Calculated properties

Within PBE0-D3(BJ)//ωB97X-D3(BJ), the reactant complex of the gas-phase ligand exchange Cu(P(CH3)3)(acac) + SiH3N(CH3)2 → Cu(N(CH3)2)(P(CH3)3) + SiH3OC(CH3)(CHC(CH3)(O)) (singlet; acac: acetylacetonate) (remark: not checked against measurements) is found to have a ΔH_298 with respect to the isolated reactants of -41.3 kJ mol⁻¹.
Within HSE06 (relaxed in HSE06) + transition-state theory with r2SCAN prefactors, H_i defect in amorphous In-Ga-Zn oxide, cation ratio In:Ga:Zn = 3:1:2 (remark: a learned potential made the glass; the activation energy is too high, to judge by measurements) is found to have a standard deviation over samples of the activation energy of the defect's diffusivity at charge +1, 100 to 400 °C of 0.16 eV.
A Mg dopant on an In site adjacent to a vacancy on the P sublattice in InP (charge +1, spin 1/2, about C3v symmetry, nucleus: P with 4 In at 2.52 to 2.59 Å, 2.52 Å from the atom with the most spin, mean of 6 alike) was studied in r2SCAN on HSE06 geometries (remark: this charge is never the stable one; the isotropic part lacks core polarization), where its isotropic ³¹P hyperfine coupling constant equals 15.2 MHz and its dipolar ³¹P hyperfine coupling T (A∥ = A_iso + 2T) equals 5.83 MHz.
Within DFT-r2SCAN, Cd on C's site in Mo2C (Pbcn) (rich limits set by the pure elements or spontaneous vacancies, ignoring other compounds) (remark: not checked against measurements) is found to have a dissolution energy of Cd from bulk Cd (Mo-rich) of 7.34 eV and a dissolution energy of Cd from bulk Cd (C-rich) of 7.85 eV.
Sn₁ on CH₃-passivated Si(111) (one CH₃ per top Si atom) (no reaction with the surface) was studied in r2SCAN+rVV10 (remark: this method missed its lab check), where its energy released on adsorbing a free atom from vacuum (positive if exothermic) equals 0.42 eV.
Within a mean-field microkinetic model on r2SCAN+rVV10//rev-vdW-DF2 (worse than guessing on published processes), thermal ALD of RuAl on Al/Ru-terminated RuAl(110) from Ru(EtCp)2, then Al(CH3)3 (doses: 10 Pa for 2 s then 100 Pa for 10 s, with 5 s purges) (remark: this model missed its lab check; the model has no sink for the precursor's carbon, so any that stays limits growth; the slab's lower magnetic state isn't used; no growth of RuAl, with solid C favoured; that may be false, as this functional puts deposition too far uphill) is found to have a net Al gain per ALD cycle at a substrate temperature of 400 °C of 0.00 atoms/nm² and a net Ru gain per ALD cycle at a substrate temperature of 400 °C of 0.00 atoms/nm².
volume diffusion of zinc in rhodium was studied in DFT-r2SCAN (remark: this method missed its lab check), where its energy of substitutional Zn relative to the lowest-energy Zn configuration there equals 0.00 eV and its E(Zn_Rh + V_Rh pair) − E(most stable Zn state there) equals 1.78 eV.
Within rev-vdW-DF2//r2SCAN+rVV10, the etch step (*Ge)2GeI2 + HI(g) → (*Ge)GeI3 + *GeH (HI breaking the Ge-Ge back bond; once the site has reacted with 1 HI) on dimerized Ge(100)-(2×1) with one terminal Ge-H bond per dimer atom (simulation cell of 1.28 nm²) (remark: r2SCAN+rVV10 missed its lab check on barriers; a lower path may exist) is found to have an activation barrier relative to the adsorbed reactants of 1.08 eV, a TS energy relative to isolated reactants of 0.81 eV, a ΔE‡_rev of 1.26 eV and an Ea,overall (largest value of later-state energy minus earlier-state energy) of 1.08 eV.
Within PBEsol on HSE06 geometries, a C dopant on a N site adjacent to a Zr dopant on an Al site in AlN (charge -1, spin 1/2, about Cs symmetry, nucleus: Al with 4 N at 1.84 to 1.90 Å, 3.22 Å from the atom with the most spin, mean of 2 alike) is found to have a ²⁷Al nuclear quadrupole coupling constant (NQCC) of -2.48 MHz and a Voronoi spin population of the atom of 0.013 electrons.
N on O's site next to interstitial Cu in α-Al2O3 (R-3c) (charge +1, C1 symmetry, atom: the defect's N, with 4 Al and 1 Cu as neighbours) was studied in RPBE at r2SCAN's lattice, where its largest wavenumber from the one-atom partial Hessian (rest of the 80-site supercell frozen, one k-point) equals 746 cm-1.
The reaction O-H* + O-Pd(acac)* → (O)2Pd* + Hacac (later ligand exchange; following O-H* + Pd(acac)2 → O-Pd(acac)* + Hacac; the grafted Pd is bonded to one O and one OH of the surface) on amorphous SiO2 with 4.1 OH per nm² (1.45 nm² cell) was studied in r2SCAN+rVV10 (remark: one patch of a glass that a learned potential made), where its saddle-point distance R(H···O) of the bond formed in the reaction equals 1.09 Å, its saddle-point distance R(Pd···O) of the bond formed in the reaction equals 2.04 Å, its saddle-point distance R(O···H) of the bond broken in the reaction equals 1.44 Å, its interatomic Pd-O distance at the TS for the shorter of two bonds that break equals 1.99 Å, its interatomic Pd-O distance at the TS for the longer of two bonds that break equals 2.00 Å and its lower limit on νi of the TS imaginary mode equals 696 cm-1.
transfer of the cyclo-CCHCHCHCH ligand from the Ir adatom of Ir(cyclo-CCHCHCHCH)* to the Ir(100) surface was studied in rev-vdW-DF2 (remark: this method missed its lab check; an adsorbate's ring lies on the surface, and has nearly left its metal), where its reaction barrier measured from the adsorbed reactant equals 0.52 eV.